Calculated properties

1. Th3P4-type hafnium(IV) nitride, biaxial ε_∥ = +3%, (110) plane: PET-MAD-S 1.6 (machine-learned potential) energy difference ΔE with respect to the unstrained lattice 18.46 meV/atom, mean in-plane normal stress in the tension-positive convention 8.326 GPa
2. GaAl₅P₄As₂ (Cm), +2% biaxial (001) strain at constant perpendicular cell length: GFN1-xTB (tight binding) energy difference ΔE with respect to the unstrained lattice 8.006 meV/atom, mean in-plane normal stress in the tension-positive convention 2.803 GPa
3. CsInI₃ (R3̄), biaxial ε_∥ = +1.5%, (0001) plane: r2SCAN energy difference ΔE with respect to the unstrained lattice 0.208 meV/atom, mean in-plane normal stress in the tension-positive convention 0.047 GPa
4. Cs₂InCl₅ (P4/mmm), uniaxially strained by -1% along [100]: PET-OMat-S (machine-learned potential) energy difference ΔE with respect to the unstrained lattice 0.194 meV/atom, uniaxial tensile stress (negative in compression) -0.163 GPa
5. anatase (titania), +2% biaxial (001) strain at constant perpendicular cell length: r2SCAN energy difference ΔE with respect to the unstrained lattice 12.91 meV/atom, mean in-plane normal stress in the tension-positive convention 9.132 GPa
6. RbLi2BrCl2 (Immm), -1.6% uniaxial strain along [010]: PBEsol energy difference ΔE with respect to the unstrained lattice 0.491 meV/atom, uniaxial tensile stress (negative in compression) -0.415 GPa
7. In₈NAs₇ (R3), sheared by +4.5% between the [11̄00] and [0001] axes: PET-MAD-S 1.6 (machine-learned potential) energy difference ΔE with respect to the unstrained lattice 4.308 meV/atom, shearing stress (τ) 1.267 GPa
8. K2NiF4-type calcium orthogermanate (I4/mmm), uniaxially strained by +1.5% along [110]: LDA energy difference ΔE with respect to the unstrained lattice 1.696 meV/atom, uniaxial tensile stress (negative in compression) 3.341 GPa
9. rocksalt potassium bromide, uniaxially strained by -3% along [111]: r2SCAN energy difference ΔE with respect to the unstrained lattice 1.566 meV/atom, uniaxial tensile stress (negative in compression) -0.401 GPa
10. ordered Mg₀.₈Zn₀.₂Se₀.₂Te₀.₈ (Cm), biaxial ε_∥ = +1.5%, (001) plane: SevenNet-l3i5+D3(BJ) (machine-learned potential) energy difference ΔE with respect to the unstrained lattice 2.142 meV/atom, mean in-plane normal stress in the tension-positive convention 0.743 GPa
11. RuSn₂ (I4/mcm), ε = -2.4% along [100], all other strain components zero: PET-OMat-S (machine-learned potential) energy difference ΔE with respect to the unstrained lattice 7.183 meV/atom, uniaxial tensile stress (negative in compression) -4.871 GPa
12. CsSrH₃ (Pm3̄m), uniaxially strained by -1% along [001]: PET-OMat-S (machine-learned potential) energy difference ΔE with respect to the unstrained lattice 0.300 meV/atom, uniaxial tensile stress (negative in compression) -0.427 GPa
13. D019 WIr₃, sheared by +2.25% between the [112̄0] and [11̄00] axes: PET-OMat-S (machine-learned potential) energy difference ΔE with respect to the unstrained lattice 4.212 meV/atom, shearing stress (τ) 4.336 GPa
14. AlB2-type CrB2 (P6/mmm), -1.5% biaxial strain in the (0001) plane: r2SCAN (remark: doubtful) energy difference ΔE with respect to the unstrained lattice 8.140 meV/atom, mean in-plane normal stress in the tension-positive convention -10.92 GPa
15. Li₄UO₅ (I4/m), biaxial ε_∥ = +0.75%, (001) plane: r2SCAN+rVV10+SOC energy difference ΔE with respect to the unstrained lattice 0.581 meV/atom, mean in-plane normal stress in the tension-positive convention 1.247 GPa
16. CaYZn₂Ga₂ (P3̄m1), biaxial ε_∥ = +2%, (0001) plane: PET-MAD-S 1.6 (machine-learned potential) energy difference ΔE with respect to the unstrained lattice 7.153 meV/atom, mean in-plane normal stress in the tension-positive convention 2.715 GPa
17. ordered Mg₀.₂₅Cd₀.₂₅Zn₀.₅O (R3m), uniaxially strained by +2% along [0001]: PBEsol energy difference ΔE with respect to the unstrained lattice 2.450 meV/atom, uniaxial tensile stress (negative in compression) 3.473 GPa
18. WMo2S2Se4 (Cm), -3.6% biaxial strain in the (001) plane: r2SCAN+D3(BJ) energy difference ΔE with respect to the unstrained lattice 23.72 meV/atom, mean in-plane normal stress in the tension-positive convention -5.814 GPa
19. silicon dioxide (P1), uniaxially strained by +2% along [100]: r2SCAN energy difference ΔE with respect to the unstrained lattice 2.254 meV/atom, uniaxial tensile stress (negative in compression) 2.347 GPa
20. Mo₂Cu₃Ni₃ (P6̄m2), sheared by +1.2% between the [0001] and [112̄0] axes: MACE-MPA-0 (machine-learned potential) energy difference ΔE with respect to the unstrained lattice 0.341 meV/atom, shearing stress (τ) 0.723 GPa
21. Pt₄Cu₃Al (I4/mmm), biaxial ε_∥ = -2%, (001) plane: MACE-MPA-0 (machine-learned potential) energy difference ΔE with respect to the unstrained lattice 5.524 meV/atom, mean in-plane normal stress in the tension-positive convention -3.355 GPa
22. L12 NbRu₃, ε = +2.4% along [110], all other strain components zero: r2SCAN (remark: doubtful) energy difference ΔE with respect to the unstrained lattice 11.09 meV/atom
23. Ba₂CdSe₂F₂ (P4̄m2), sheared by +1.2% between the [100] and [001] axes: PET-MAD-S 1.6 (machine-learned potential) energy difference ΔE with respect to the unstrained lattice 0.360 meV/atom, shearing stress (τ) 0.384 GPa
24. Ru5Rh (C2/m), +2.4% biaxial strain in the (001) plane: r2SCAN (remark: doubtful) energy difference ΔE with respect to the unstrained lattice 28.05 meV/atom
25. SrSc₂S₃O (Cmc2₁), biaxial ε_∥ = +2.25%, (001) plane: PET-OMat-S+D3(BJ) (machine-learned potential) energy difference ΔE with respect to the unstrained lattice 7.451 meV/atom, mean in-plane normal stress in the tension-positive convention 2.698 GPa
26. ordered BaSn₀.₂₅Ge₀.₇₅O₃ (P1), biaxial ε_∥ = +2%, (001) plane: PBEsol (remark: doubtful: two programs disagree under PBEsol) energy difference ΔE with respect to the unstrained lattice 4.002 meV/atom
27. NbCoSe₂ (P4̄m2), biaxial ε_∥ = +2.4%, (001) plane: rVV10 energy difference ΔE with respect to the unstrained lattice 9.207 meV/atom, mean in-plane normal stress in the tension-positive convention 2.796 GPa
28. Ti₅Co₂ (C2/c), ε = +2% along [010], all other strain components zero: PBEsol energy difference ΔE with respect to the unstrained lattice 3.493 meV/atom, uniaxial tensile stress (negative in compression) 3.703 GPa
29. C₁₀H₄Bi₂S₂ (P2₁/c), biaxial ε_∥ = -1%, (001) plane: HSE06+D3(BJ) energy difference ΔE with respect to the unstrained lattice 0.710 meV/atom, mean in-plane normal stress in the tension-positive convention -0.859 GPa
30. Ir3Si2 (P-3m1), -2% biaxial strain in the (0001) plane: MACE-MPA-0 (machine-learned potential) energy difference ΔE with respect to the unstrained lattice 12.23 meV/atom, mean in-plane normal stress in the tension-positive convention -6.865 GPa
31. Ta5Rh (Cmmm), +2% uniaxial strain along [100]: r2SCAN+D3(BJ)-ATM energy difference ΔE with respect to the unstrained lattice 3.212 meV/atom, uniaxial tensile stress (negative in compression) 3.136 GPa
32. omega-phase titanium, sheared by +2.4% between the [112̄0] and [11̄00] axes: PET-OMat-S (machine-learned potential) energy difference ΔE with respect to the unstrained lattice 1.666 meV/atom, shearing stress (τ) 1.336 GPa